Computed values

## K1 Lu2 Nb1 O6 (space group R3)
HSE06 results
stiffness matrix element C33: 182.1 GPa
stiffness matrix element C44: 49.21 GPa
Poisson's ratio (Voigt–Reuss–Hill average): 0.305
aggregate compressional wave velocity V$_P$: 5.422 km s⁻¹
S-wave velocity of the polycrystalline material: 2.872 km s⁻¹
θ$_D$ from elastic constants: 395.3 K